compound  case  functional  remark  shortest interfacial N-Hf bond, adsorbate N to substrate Hf [Å]  shortest H···F hydrogen-bond distance (adsorbate N-H donor) [Å]  maximum adsorption-induced C–N bond length change [Å]  maximum adsorption-induced C–H bond length change [Å]
HNEt2 adsorbed on fluorinated monoclinic HfO2(-111), with 18.3 F per nm²  coverage 0.76 per nm², intact  r2SCAN+rVV10  the surface is metastable, as it has a lower form; a bond of the surface opens  2.46  1.90  0.054  -0.019